Calculated properties

crystal  symmetry  case  theory  remark  surface energy [J/m²]
CsSrI3  Cmcm  (131) surface plane  r2SCAN  -  0.19
AcAgCdSb2  P3m1  (0001) surface plane  r²SCAN+rVV10  may be polar  0.60
Ac2O2Se  I4/mmm  (103) surface plane  r²SCAN+rVV10  -  0.85
rhombohedral Sb  R-3m  (01-15) surface  r²SCAN+D4  -  0.39
LaCo  I41/amd  (001) surface plane  r2SCAN  -  0.48
CoGa3  P42/mnm  (111) surface plane, NSP calculation  r2SCAN  -  1.06
Ba5Bi2O2  P4/mmm  (102) surface  r²SCAN+rVV10  -  0.59
BiNi2MoO4NF2  Cm  (010) surface plane  r²SCAN+rVV10  -  0.67